substrate-free HfO$_2$ film 8 cation layers thick, cut parallel to the (112) plane of the tetragonal P42/nmc crystal, indexed with a = 3.6 Å, b = 3.6 Å, c = 5.2 Å, coverage of 5 H$_2$O per 36 Å² on each surface by PBEsol on r²SCAN+rVV10 geometries (remark: not checked against measurements) => energy of the parent bulk crystal relative to the bulk monoclinic (P21/c) phase 134.8 meV per cation
a free-standing (110) film of 6 cation layers cut from tetragonal (P42/nmc) ZrO2, indexed on a 3.6 × 3.6 × 5.2 Å cell, with 1 HCl taken up on each face per 26 Å² cell by one-shot HSE06 on r²SCAN+rVV10 orbitals and geometries (remark: not checked against measurements) => energy of the parent bulk crystal relative to the bulk monoclinic (P21/c) phase 96.6 meV per cation
free-standing (001) slab of polar orthorhombic (Pca21) Hf$_{0.5}$Zr$_{0.5}$O$_2$ with 6 cation layers, c-axis polarization, Hf and Zr occupying alternate planes, 1×2 lateral cell, adsorbed OH⁻ on the positive face and H⁺ on the negative face, each at a coverage of 3 per 53 Å² by PBEsol on r²SCAN+rVV10 geometries (remark: not checked against measurements) => energy of the parent bulk crystal relative to the bulk monoclinic (P21/c) phase 55.8 meV per cation